First-principles data

As2 Cl2 Se1 Te1 in P-1, No. 2 by rVV10 → hole effective mass m<sub>h</sub>* harmonically averaged over directions 0.617 m_e, G<sub>H</sub> 10.02 GPa, E<sub>Hill</sub> 26.83 GPa, highest phonon frequency at q = 0 for the cell used in the calculation 240.2 1/cm, Hill-averaged Poisson ratio 0.338
Al1 Rb1 Si1 in P6<sub>3</sub>/mmc, No. 194 by GGA-PBEsol (remark: without LO-TO splitting) → ω<sub>max</sub>(Γ) 438 1/cm
B1 H1 N2 Sr2 in R-3m, No. 166 by HSE06+BSE → exciton binding energy (lowest direct state) 0.809 eV, BSE refractive index at 589 nm 2.066
Au1 S2 Sc1 in R-3m, No. 166 by HSE → formation energy -1.38 eV/atom